{"formula": "monoclinic Ge5Si", "sg": "P21", "xc": "DFT-PBEsol", "harmonic mean of the directional hole effective masses [m_e]": 0.235, "Hill shear modulus [GPa]": 49.80, "Hill Young's modulus E_H [GPa]": 118.3, "Poisson's ratio (Hill)": 0.188, "Vickers hardness (empirical model) [GPa]": 7.520}
{"formula": "tetragonal MnFe6Co", "sg": "I4/mmm", "case": "neutral Co monovacancy, 32-atom supercell", "xc": "DFT-r2SCAN", "average displacement of first-nearest-neighbor atoms away from the defect site [Å]": -0.131, "maximum host-atom displacement [Å]": 0.131}
{"formula": "monoclinic Ta6WC7 (001)", "sg": "C2/m", "case": "13.9 Å thick film", "xc": "WC", "WF [eV]": 3.73}
{"formula": "monoclinic Ca4Rh2Zn3 (001)", "sg": "C2/m", "case": "13.1 Å thick film", "xc": "PBEsol+DMFT", "largest persistent d-electron local moment in the paramagnet [μ_B]": 0.018, "maximum equal-time d-shell moment [μ_B]": 0.919, "mass enhancement m*/m": 1.014}
{"formula": "tetragonal Mg5Zn4Al4", "sg": "I4/m", "xc": "PET-OMAD-S (machine-learned potential)", "Hill shear modulus [GPa]": 23.74, "Hill Young's modulus E_H [GPa]": 62.27, "stiffness matrix element C11 [GPa]": 85.61, "stiffness matrix element C12 [GPa]": 30.75, "stiffness matrix element C13 [GPa]": 45.42, "stiffness matrix element C33 [GPa]": 83.15}
{"formula": "GeSi3C3Sn", "sg": "Amm2", "case": "N substituting for C (4-fold site), 1 in 12", "xc": "DFT-r2SCAN", "substitution energy [eV]": -1.38}
{"formula": "tetragonal SrZn3Ga", "sg": "I4mm", "case": "neutral Ga monovacancy, 25-atom supercell, elemental reference states", "xc": "WC", "remark": "doubtful: it includes the strain energy of another functional's geometry", "ΔE_f [eV]": 1.95}
{"formula": "MgAgCl3", "sg": "P21/m", "xc": "BEEF-vdW", "remark": "doubtful: it includes the strain energy of another functional's geometry", "formation enthalpy [eV/atom]": -1.40}